DFT results

Formula & Symmetry & Case & Functional & Result \\
\hline
KICl2 & R-3m, No. 166 & in the RbICl2 lattice & HSE06 & lowest optical phonon frequency at Γ (imaginary shown as negative) -25.03 cm^-1 \\
Lu2CoNi3 & R-3m, No. 166 & - & r²SCAN+rVV10 & formation energy -0.38 eV per atom \\
MgAl2SeS3 & Cm, No. 8 & - & HSE06+BSE & real part of the complex refractive index at 589 nm with excitonic effects 2.309 \\
CuAuAg4 & C2/m, No. 12 & - & r²SCAN & V/N 16.4 A^3/atom \\